Computed values

## sinoite (disilicon dinitride oxide), (F_O + P_Si) complex, charge 0, C1 symmetry, atom: the defect's F, with 1 Si as neighbours
RPBE at r2SCAN's lattice results
Einstein frequency along the stiffest axis (all other atoms fixed): 697 cm^-1

## 4H-silicon carbide, (B_C + Cl_C) complex, 4H polytype, charge -1, C1 symmetry, atom: the defect's B, with 4 Si as neighbours
r²SCAN results
Einstein frequency along the stiffest axis (all other atoms fixed): 879 cm^-1
Einstein-oscillator wavenumber ν̃_E for one atom vibrating along its second-stiffest axis in an otherwise rigid lattice: 822 cm^-1
lowest vibrational wavenumber from the single-atom partial Hessian (all other atoms frozen): 761 cm^-1

## wurtzite aluminum nitride, (S_N + Si_Al) complex, charge +1, Cs symmetry, atom: the defect's Si, with 3 N and 1 S as neighbours
PBEsol at r2SCAN's lattice results
Einstein frequency along the stiffest axis (all other atoms fixed): 548 cm^-1

## rutile SnO2 in P42/mnm, N on O's site next to a vacancy of O, charge +1, Cs but nearly C2v symmetry, atom: the defect's N, with 3 Sn as neighbours
r²SCAN results
Einstein frequency along the stiffest axis (all other atoms fixed): 798 cm^-1
Einstein-oscillator wavenumber ν̃_E for one atom vibrating along its second-stiffest axis in an otherwise rigid lattice: 660 cm^-1
lowest vibrational wavenumber from the single-atom partial Hessian (all other atoms frozen): 240 cm^-1

## diamond cubic silicon, (S_Si + Te_Si) complex, charge +2, C3v symmetry, atom: the defect's S, with 3 Si as neighbours
RPBE at r2SCAN's lattice results
ωE (stiffest axis, all other atoms clamped, 64-site cell, 1 k-point): 309 cm^-1

## diamond-cubic Ge in Fd-3m, N on Ge's site next to N on Ge's site, at the measured lattice, charge 0, D3d symmetry, atom: one of the defect's two N, with 3 Ge as neighbours
r²SCAN results
remark: a nearby empty level may soften the modes too much; the cell may be too small
Einstein frequency along the stiffest axis (all other atoms fixed): 543 cm^-1
Einstein-oscillator wavenumber ν̃_E for one atom vibrating along its second-stiffest axis in an otherwise rigid lattice: 541 cm^-1
lowest vibrational wavenumber from the single-atom partial Hessian (all other atoms frozen): 251 cm^-1

## h-boron nitride in P6_3/mmc, hexagonal, (C_B + C_B) complex, at the measured lattice, charge +1, C2v symmetry, atom: the other of the defect's two C, with 3 N as neighbours
RPBE results
Einstein frequency along the stiffest axis (all other atoms fixed): 1167 cm^-1

## cubic BAs in F-43m, C on As's site next to interstitial H, charge -1, C3v symmetry, atom: the defect's C, with 3 B and 1 H as neighbours
r²SCAN results
remark: further local modes may be missing
Einstein frequency along the stiffest axis (all other atoms fixed): 725 cm^-1
Einstein-oscillator wavenumber ν̃_E for one atom vibrating along its second-stiffest axis in an otherwise rigid lattice: 725 cm^-1
lowest vibrational wavenumber from the single-atom partial Hessian (all other atoms frozen): 477 cm^-1

## α-calcium fluoride, (O_F + V_F) complex, charge +1, C2v symmetry, atom: the defect's O, with 4 Ca and 4 F as neighbours
r²SCAN results
Einstein frequency along the stiffest axis (all other atoms fixed): 391 cm^-1
Einstein-oscillator wavenumber ν̃_E for one atom vibrating along its second-stiffest axis in an otherwise rigid lattice: 239 cm^-1
lowest vibrational wavenumber from the single-atom partial Hessian (all other atoms frozen): 236 cm^-1

## zinc blende indium phosphide in F-43m, cubic, (P_In + P_In) complex, charge +2, Cs symmetry, atom: the defect's P with the shorter distance to its nearest P, with 4 P as neighbours
r²SCAN results
remark: the defect has a further local mode, which wasn't calculated; further local modes may be missing; may depend on the cell's size and k-points
Einstein frequency along the stiffest axis (all other atoms fixed): 322 cm^-1
Einstein-oscillator wavenumber ν̃_E for one atom vibrating along its second-stiffest axis in an otherwise rigid lattice: 308 cm^-1
lowest vibrational wavenumber from the single-atom partial Hessian (all other atoms frozen): 307 cm^-1

## cuprous oxide (Cu2O) in Pn-3m, cubic, (N_O + V_O) complex, charge -1, Cs but nearly C3v symmetry, atom: the defect's N, with 4 Cu as neighbours
r²SCAN results
remark: the structure may be metastable in r2SCAN
Einstein frequency along the stiffest axis (all other atoms fixed): 661 cm^-1
Einstein-oscillator wavenumber ν̃_E for one atom vibrating along its second-stiffest axis in an otherwise rigid lattice: 644 cm^-1
lowest vibrational wavenumber from the single-atom partial Hessian (all other atoms frozen): 633 cm^-1

## wurtzite gallium nitride, (B_Ga + F_i) complex, charge -1, C3v symmetry, atom: the defect's B, with 1 F and 3 N as neighbours
r²SCAN results
Einstein frequency along the stiffest axis (all other atoms fixed): 1001 cm^-1
Einstein-oscillator wavenumber ν̃_E for one atom vibrating along its second-stiffest axis in an otherwise rigid lattice: 646 cm^-1
lowest vibrational wavenumber from the single-atom partial Hessian (all other atoms frozen): 634 cm^-1

## cubic cadmium telluride, (V_Te + H_i) complex, charge +1, C2v symmetry, atom: the defect's H, with 2 Cd as neighbours
r²SCAN results
Einstein frequency along the stiffest axis (all other atoms fixed): 1102 cm^-1
Einstein-oscillator wavenumber ν̃_E for one atom vibrating along its second-stiffest axis in an otherwise rigid lattice: 657 cm^-1
lowest vibrational wavenumber from the single-atom partial Hessian (all other atoms frozen): 507 cm^-1

## zinc-blende GaP in F-43m, Mg on Ga's site next to interstitial H, charge 0, Cs symmetry, atom: the defect's H, with 1 P and 1 Mg as neighbours
r²SCAN results
remark: the cell may be too small
Einstein frequency along the stiffest axis (all other atoms fixed): 2496 cm^-1
Einstein-oscillator wavenumber ν̃_E for one atom vibrating along its second-stiffest axis in an otherwise rigid lattice: 556 cm^-1
lowest vibrational wavenumber from the single-atom partial Hessian (all other atoms frozen): 374 cm^-1

## monoclinic zirconia, (Si_Zr + V_O) complex, charge -1, at a 3-fold site of O, C1 symmetry, atom: the defect's Si, with 2 O and 1 Zr as neighbours
RPBE at r2SCAN's lattice results
Einstein frequency along the stiffest axis (all other atoms fixed): 458 cm^-1

## wurtzite zinc oxide in P6_3mc, hexagonal, S_O, charge 0, C3v symmetry, atom: the defect's S, with 4 Zn as neighbours
r²SCAN results
Einstein frequency along the stiffest axis (all other atoms fixed): 338 cm^-1
Einstein-oscillator wavenumber ν̃_E for one atom vibrating along its second-stiffest axis in an otherwise rigid lattice: 337 cm^-1
lowest vibrational wavenumber from the single-atom partial Hessian (all other atoms frozen): 335 cm^-1